{"compound": "Bi1 Sb1 Te3", "space_group": "No. 9", "method": "HSE06@PBE", "computed electronic band gap [eV]": 0.51}